DFT results

- a Ga vacancy near the interface of SiO2 on GaN(1-100), 0.6 Å into the GaN from interface 2, at a site bonded to 3 N + 1 O: r²SCAN (remark: one site in one model; a metastable level in HSE06; includes a wider rearrangement of the stack; the carrier is trapped on other atoms nearby; not converged with the cell's size; the same calculation in HSE06 missed its lab check) Et − Ev (+3/+2), GaN 0.46 eV, Et − Ev (+2/+1), GaN 0.08 eV